Computed values

Compound  Symmetry  Case  Functional  Result  observed
CH$_4$N$_2$Se  P4/nmm  under an applied pressure of 2 GPa  G0W0+BSE  binding energy of the lowest direct exciton 1.706 eV; refractive index at 589 nm with excitons 1.819  -
calcium ruthenium arsenide CaRuAs  P4/nmm  -  HSE06+D3(BJ)  bulk modulus 103 GPa  -
W$_2$MoS$_2$Se$_2$Te$_2$  P3m1  (0001) plane strained biaxially by +1.5%  rev-vdW-DF2  reflectance at 589 nm 41.29 %; refractive index at 589 nm 4.341; extinction coefficient at 589 nm 1.024; refractive index at 193 nm 1.792; extinction coefficient at 193 nm 2.023  -
ST12 germanium  -  -  r2SCAN+rVV10  hole mass (harmonic mean over directions) 0.302 m_e  Ge (Fd-3m): hole mass = 0.28 m_e (298 K)
Ge6Si3C  I-4m2  -  HSE06  calculated band gap 0.47 eV  -
NaBrF  I4/mmm  -  r2SCAN-L  mean electron effective mass 0.85 m_e  -
aluminum gallium nitride Al$_9$Ga$_3$N$_2$  P$\bar{3}$m1  -  SevenNet-l3i5 (machine-learned potential)  elastic constant C44 17.82 GPa; Poisson's ratio (Hill average) 0.363; longitudinal speed of sound in a polycrystal 4.766 km/s; transverse speed of sound in a polycrystal 2.212 km/s; elastic Debye temperature 298.9 K  -
Pd2Si3  P63/mmc  on the lattice of Pd2Ge3  MS0  density of states within about 0.2 eV of the Fermi level 0.293 states/eV per atom  -